Calculated properties

DFT-r2SCAN run on germanium (Fd-3m), under (110)[1-10] shear, all other stress components relaxed finished: d(Ge–Ge) (most elongated Ge–Ge bond, shear strain γ = 38.5%) = 2.517 Å